Simulation summary

wurtzite SiC, (10-10)-oriented surface, slab thickness 8.0 Å, H-passivated by DFT-PBE -> E_vac − E_VBM 5.0 eV